DFT results

We ran ωB97X-D3(BJ) on gaseous CF3OO⁺ (triplet, in loosely held pieces, cation of: trifluoromethylperoxyl radical) and found that its C-F distance (min.) is 1.238 angstrom, its C-O distance (min.) is 2.462 angstrom and its O-O internuclear distance is 1.195 angstrom.
When gaseous c-C3F6O⁺ (doublet, rearranged, cation of: hexafluoropropylene oxide) is calculated with ωB97X-D3(BJ), the C-F distance (min.) is 1.251 angstrom, the shortest C-C distance is 1.543 Å and the C-O distance (min.) is 1.248 angstrom.
When gaseous CH2FCN⁻ (doublet, much stretched, anion of: fluoroacetonitrile) is calculated with ωB97X-D3(BJ), the C-F distance (min.) is 2.167 angstrom, the C-H distance (min.) is 1.077 angstrom, the C-C internuclear distance is 1.392 angstrom and the C-N distance (min.) is 1.167 angstrom.
When gaseous CHF2CN⁻ (doublet, much stretched, anion of: difluoroacetonitrile) is calculated with ωB97X-D3(BJ) (remark: the ion is at best metastable), the C-F distance (min.) is 1.356 angstrom, the C-H distance (min.) is 1.076 angstrom, the C-C internuclear distance is 1.392 angstrom and the C-N distance (min.) is 1.168 angstrom.
We ran ωB97X-D3(BJ) on gaseous CF3OH⁻ (doublet, in loosely held pieces, anion of: trifluoromethanol) and found that its C-F distance (min.) is 1.418 angstrom, its R_C–O is 1.249 angstrom and its R_O–H is 1.475 angstrom.